DFT results

the study of adsorption in HSE06 (starting from r2SCAN's structures) predicts that tetragonal LiCu3 (112) [I4/mmm] has a DFT-HSE06 adsorption energy of atomic sulfur of -1.588 eV. r2SCAN+rVV10 gives cubic Ga8SbAs7 [F-43m] a formation energy from the elements of -0.39 eV per atom. r2SCAN predicts that tetragonal LaRh2Ge2 [I4/mmm] has an elastic shear modulus of 70 GPa and a Young's modulus of elasticity of 176 GPa. r2SCAN+rVV10 gives orthorhombic Rb2Te3 (101) [Pnma] a specific surface energy of 0.25 J/m2. r2SCAN gives ZrAuAl [P63mc] a computed VBM–CBM gap of 0.00 eV. r2SCAN predicts that orthorhombic Ba6IrPd2 [Pnnm] has an elastic shear modulus of 8 GPa and a Young's modulus of elasticity of 21 GPa. r2SCAN+rVV10 predicts that hexagonal Ni2SbTe2 [P6_3/mmc] has a net spin moment of 0.00 μ_B/atom. r2SCAN+rVV10 gives BaY2F8 [C2/m] an elongation of the equilibrium morphology of 1.03, a particle flatness (Wulff model) of 1.05, a percentage of total facet area from the dominant form in the equilibrium morphology of 26 %, a Wulff-averaged surface energy of 0.782 J/m2, an energy of formation for a particle 5 nanometres in size of -4.396 eV per atom and a Wadell sphericity of the Wulff polyhedron of 0.93. r2SCAN predicts that a magnesium interstitial in triclinic Zr15N16 [P-1] has a binding energy of an extra magnesium atom to the host lattice of 1.71 eV, a voltage for inserting one magnesium atom of 0.85 V, a partial atomic volume of a single added Mg atom of 0.1 Å^3 and a ΔM_tot of the cell on adding one Mg atom of 0.00 Bohr magnetons. band alignment (HSE06, as a correction to r2SCAN+rVV10) predicts that the (10-2) surface of Cd2TeBr3 [P21/c] has a HSE06 barrier height min(Φe, Φh) from TiO2 (rutile) of -1.09 eV, a hole barrier Φh from rutile TiO2 at the HSE06 level of -1.09 eV and a ΔEc vs rutile TiO2 (HSE06, most stable face) of 0.74 eV. r2SCAN gives the (10-11) surface of Zr3Ti2Ge3 [P63/mcm] a specific surface energy of 2.09 J/m2. r2SCAN+rVV10 gives cubic Hf4Cd2N [Fd-3m] an elastic shear modulus of 57 GPa and a Young's modulus of elasticity of 150 GPa. r2SCAN gives cubic In3SeS3 [I-43m] a formation energy from the elements of -0.67 eV per atom. r2SCAN gives the (211) surface of Lu2Cu2Sn [P4/mbm] a work function φ of 3.76 eV. the study of adsorption in HSE06 (starting from r2SCAN's structures) gives orthorhombic MgRh3 (010) [Imm2] (remark: on one of two sides that nearly tie) a DFT-HSE06 adsorption energy of atomic hydrogen of -1.003 eV. HSEsol gives cubic Be26PdSe27 [F-43m] a formation energy from the elements of -0.90 eV per atom.